DFT results

Q: What does r2SCAN meta-GGA give for Gd4N2SeS2 in C2/m?
A: The E(VB) − E(VB−1) in the spin channel of the valence-band maximum is 0.68 eV.

Q: What does r2SCAN meta-GGA give for CoZnSr2O2Se2 in P3m1?
A: The E(VB) − E(VB−1) in the spin channel of the valence-band maximum is 0.00 eV.

Task: estimate the r2SCAN meta-GGA result for Li4FeN2 in P-1.
Answer: E(VB) − E(VB−1) in the spin channel of the valence-band maximum 0.05 eV

Task: estimate the r²SCAN+U result for Fe3MnO5 in Cmcm.
Answer: E(VB) − E(VB−1) in the spin channel of the valence-band maximum 0.00 eV